DFT results

Formula; System; Functional; Remark; Result
t-ZrO2 (110) slab in vacuum (P42/nmc, 8 cation layers); indexed on a 3.6 × 3.6 × 5.2 Å cell, with 2 × (O replaced by 2 F) on each face per 26 Å² cell; r2SCAN+rVV10; "not checked against measurements; the bare film is only metastable; it may have no barrier to the lower form; only metastable"; "energy change from the bare film (per O replaced by 2 F, taking up HF and giving off H2O, negative if favorable) -2.776 eV; change in ionisation energy from the bare film (from the bulk band edge, mean of both faces) 0.08 eV"
t-HfO2 (110) slab in vacuum (P42/nmc, 6 cation layers); indexed on a 3.6 × 3.6 × 5.2 Å cell, with 1 × (O replaced by NH) on each face per 26 Å² cell; LDA on r2SCAN+rVV10 geometries; "not checked against measurements; the film left that phase as it relaxed, and what it became depends on the search; the bare film was held to its symmetry"; energy change from the bare film (per O replaced by NH, taking up NH3 and giving off H2O, negative if favorable) -0.184 eV